Calculated properties

r2SCAN predicts that Y₄ZrSi in #63 has a theoretical band gap of 0.00 eV.

r2SCAN predicts that Cd₄BeO₅ in #141 has a theoretical band gap of 0.12 eV.

r2SCAN+U+rVV10 predicts that CoWO3(CO3) in Pc has a theoretical band gap of 1.92 eV.

HSE06 gives HgAs2 in P41212 a theoretical band gap of 0.68 eV.

r2SCAN+rVV10 predicts that TlGaSe₂ in #12 has a theoretical band gap of 1.09 eV. In experiments on TlGaSe2 (C2/c), the band gap is 1.93 eV (indirect).

r2SCAN predicts that In₅Mo₆O₁₉ in #150 has a theoretical band gap of 0.00 eV.

HSE06 predicts that Cs₃FeI₃Br₂F in #7 has a theoretical band gap of 2.32 eV.

HSE06 gives AgInS2 in R3m a theoretical band gap of 1.51 eV. As measured, AgInS2 (chalcopyrite, I-42d) has a band gap of 1.9 eV (direct, at unspecified low temperature, electroreflectance).

optB86b-vdW predicts that SbSI in #156 has a theoretical band gap of 1.49 eV. When SbSI (phase not stated) is measured, the band gap is 1.84 eV (indirect, microrods).

r2SCAN gives Mn₂AsTe in #139 a theoretical band gap of 0.59 eV.

r2SCAN+U predicts that Al₂VO₄ in #11 has a theoretical band gap of 0.85 eV.

HSE06 gives BaIrO5 in P-1 a theoretical band gap of 1.45 eV.

r2SCAN gives RuIrTaSe₆ in #31 a theoretical band gap of 0.40 eV.

HSE06 predicts that KCuTe₃ in #11 has a theoretical band gap of 0.00 eV.

HSE06 gives Ba₂AsI in #166 a theoretical band gap of 1.88 eV.

HSE06 gives Lu3RhO6 in P21/c a theoretical band gap of 3.73 eV.